Simulation summary

formula & space group & system & theory & remark & energy of formation [eV] \\
\hline
ordered Hf$_{0.6}$Zr$_{0.4}$S$_{1.2}$Se$_{0.8}$ & P3m1 & neutral hafnium monovacancy (V$_{Hf}$) (next to 6 Se), 45-atom simulation cell, with respect to the elemental phases & MACE-MPA-0+D3(BJ) (machine-learned potential) & - & 7.15 \\
La6YAl & P4/mmm & neutral La vacancy (next to 8 La and 4 Y), 32-atom cell, from the pure elements & SevenNet-l3i5 (machine-learned potential) & - & 0.83 \\
Ga5AlPSb5 & P1 & neutral Li interstitial, 24-atom cell, from the pure elements & r2SCAN+rVV10 & doubtful & -0.21 \\
Y3Pt12Ga & P4/mmm & neutral Pt vacancy (site 1 of 5), 32-atom cell, from the pure elements & PET-OMAD-S (machine-learned potential) & - & 1.78 \\
As$_2$Ga$_7$P$_2$Sb$_3$ & Cm & neutral gallium monovacancy (V$_{Ga}$) (site 6 of 7), 42-atom simulation cell, with respect to the elemental phases & r2SCAN+D4 & doubtful & 1.97 \\
Sc2Co3Pt & R-3m & neutral Pt-on-Co antisite, 24-atom cell, from the pure elements & r2SCAN & doubtful & -0.90 \\
RuPt14Pd & P4/mmm & neutral Pd-on-Pt antisite (site 5 of 5), 32-atom cell, from the pure elements & HSE06 & doubtful: it includes the strain energy of another functional's geometry & -0.03 \\
Al$_2$La$_5$Ru$_3$ & I2$_1$3 & neutral aluminum monovacancy (V$_{Al}$), 40-atom simulation cell, with respect to the elemental phases & HSE06 & doubtful: it includes the strain energy of another functional's geometry & 2.01 \\
Mg$_5$N$_8$Ta$_3$ & R$\bar{3}$m & neutral oxygen interstitial (O$_{i}$), 32-atom simulation cell, with respect to the elemental phases & r2SCAN & - & 1.16 \\
LaO$_3$Y & P$\bar{6}$m2 & neutral lanthanum monovacancy (V$_{La}$), 30-atom simulation cell, with respect to the elemental phases & MS-PBEl & doubtful: it includes the strain energy of another functional's geometry & 10.10 \\
ordered InAs$_{0.25}$Sb$_{0.75}$ & I$\bar{4}$2m & neutral indium monovacancy (V$_{In}$), 32-atom simulation cell, with respect to the elemental phases & HSE06 & doubtful: it includes the strain energy of another functional's geometry & 3.40 \\
CdKN$_3$O$_6$ & R3 & neutral interstitial oxygen (O$_{i}$), 33-atom simulation cell, with respect to the elemental phases & HSE06 & - & -0.32 \\